[PBEsol] Hf3Zr3C4N2 in P321: ρ = 10.06 g/cm³, average nearest-neighbor distance = 2.289 Å, unit-cell edge length a = 5.579 Å, unit cell dimension c = 5.422 Å, average distance d_avg from N to the 6 nearest atoms = 2.291 Å, average distance d_avg from C to the 6 nearest atoms = 2.307 Å